Calculated properties

We ran r2SCAN+rVV10 on gadolinium-doped HfO2, antipolar orthorhombic phase (Pbca), 6.25% of cation sites doped, 1.56% of oxygen sites vacant as compensation (polar-phase (001) in-plane lattice, ε∥ = +3%, this phase in its lowest-energy epitaxial orientation, single quasirandom Hf30Gd2O63 supercell) (remark: not checked against measurements) and found that its shortest edge of the pseudocubic cell is 4.908 Å, its middle edge of the pseudocubic cell is 5.187 Å and its longest edge of the pseudocubic cell is 5.408 Å.